Simulation summary

cubic NiAl in Pm-3m, no. 221, free-standing (110) nanofilm (thickness 0.2 nm), 1 atomic layer, 300 K, current along [1-10] | PBEsol on rescaled r2SCAN geometries (remark: not checked against measurements) | ballistic Landauer conductance per width: 4.28 G₀/nm | ballistic Landauer conductance per cross-sectional area G/A: 1.64 ×10¹⁵ S/m² | ballistic conductance per unit area relative to bulk: 1.59 | conductivity relative to bulk at the same constant relaxation time: 1.90
cubic Mo in Im-3m, no. 229, free-standing (100) nanofilm (thickness 1.73 nm), 11 atomic layers, 300 K, current along [011] | r²SCAN (remark: not checked against measurements) | ballistic Landauer conductance per unit width at μ − EF = -0.2 eV: 16.7 G₀/nm | ballistic Landauer conductance per unit width at μ − EF = -0.1 eV: 17.6 G₀/nm | ballistic Landauer conductance per unit width at μ − EF = +0.1 eV: 19.0 G₀/nm | ballistic Landauer conductance per unit width at μ − EF = +0.2 eV: 20.8 G₀/nm
hexagonal MoP in P-6m2, no. 187, free-standing (11-20) nanofilm (thickness 1.13 nm), 7 atomic layers, 300 K, current along [1-100] | PBEsol + non-self-consistent spin-orbit coupling on rescaled r2SCAN geometries (remark: not checked against measurements; functionals differ widely on its moments) | ballistic Landauer conductance per unit width at μ − EF = -0.2 eV: 5.71 G₀/nm | ballistic Landauer conductance per unit width at μ − EF = -0.1 eV: 4.56 G₀/nm | ballistic Landauer conductance per unit width at μ − EF = +0.1 eV: 4.96 G₀/nm | ballistic Landauer conductance per unit width at μ − EF = +0.2 eV: 5.58 G₀/nm
orthorhombic TiSi in Pnma, no. 62, free-standing (100) nanofilm (thickness 0.33 nm), 4 atomic layers, both faces Ti-terminated and cut 0.86 Å above the next Si layer, 300 K, current along [001] | PBEsol on rescaled r2SCAN geometries (remark: not checked against measurements; very sensitive to the Fermi level) | ballistic Landauer conductance per width: 0.797 G₀/nm | ballistic Landauer conductance per cross-sectional area G/A: 0.191 ×10¹⁵ S/m² | ballistic conductance per unit area relative to bulk: 0.777 | conductivity relative to bulk at the same constant relaxation time: 0.418
tetragonal NbAs in I41md, no. 109, free-standing (100) nanofilm (thickness 1.21 nm), 7 atomic layers, 300 K, current along [001] | PBEsol on rescaled r2SCAN geometries (remark: not checked against measurements; functionals differ widely on its moments) | ballistic Landauer conductance per width: 2.21 G₀/nm | ballistic Landauer conductance per cross-sectional area G/A: 0.142 ×10¹⁵ S/m² | ballistic conductance per unit area relative to bulk: 6.41 | conductivity relative to bulk at the same constant relaxation time: 3.83
RhAl in Pm-3m, free-standing 0.63 nm thick (110) film, 3 atomic layers, with 8 H atoms/nm² adsorbed in an ordered layer on the top face, 300 K, current along [1-10] | RPBE on rescaled r2SCAN geometries (remark: not checked against measurements) | ballistic Landauer conductance per unit width at μ − EF = -0.2 eV: 4.77 G₀/nm | ballistic Landauer conductance per unit width at μ − EF = -0.1 eV: 5.16 G₀/nm | ballistic Landauer conductance per unit width at μ − EF = +0.1 eV: 4.41 G₀/nm | ballistic Landauer conductance per unit width at μ − EF = +0.2 eV: 4.03 G₀/nm
TiN in Fm-3m, free-standing 0.64 nm thick (100) film, 3 atomic layers, with 5.6 H atoms/nm² adsorbed in an ordered layer on the top face, 300 K, current along [001] | r²SCAN (remark: not checked against measurements; the adsorbed layer is unstable against desorbing as molecules) | ballistic Landauer conductance per unit width at μ − EF = -0.2 eV: 7.25 G₀/nm | ballistic Landauer conductance per unit width at μ − EF = -0.1 eV: 7.07 G₀/nm | ballistic Landauer conductance per unit width at μ − EF = +0.1 eV: 7.17 G₀/nm | ballistic Landauer conductance per unit width at μ − EF = +0.2 eV: 8.18 G₀/nm
cubic RuAl in Pm-3m, no. 221, free-standing (111) nanofilm (thickness 0.43 nm), 5 atomic layers, both faces Al-terminated, 300 K, current along [1-21] | PBEsol on rescaled r2SCAN geometries (remark: not checked against measurements; functionals differ widely on its moments) | ballistic Landauer conductance per width: 4.16 G₀/nm | ballistic Landauer conductance per cross-sectional area G/A: 0.751 ×10¹⁵ S/m² | ballistic conductance per unit area relative to bulk: 0.546 | conductivity relative to bulk at the same constant relaxation time: 0.342